Na<sub>4</sub>Zn<sub>2</sub>GeSi (Amm2, no. 38) by r²SCAN → Zn 3d partial density of states at the Fermi level per eV per Zn atom 0.001, Ge 4s partial density of states at the Fermi level per eV per Ge atom 0.003, Ge 4p partial density of states at the Fermi level per eV per Ge atom 0.10, Si 3p partial density of states at the Fermi level per eV per Si atom 0.10
TaW (P2<sub>1</sub>/m, no. 11) by r²SCAN → Ta 5d partial density of states at the Fermi level per eV per Ta atom 0.78, W 5d partial density of states at the Fermi level per eV per W atom 0.53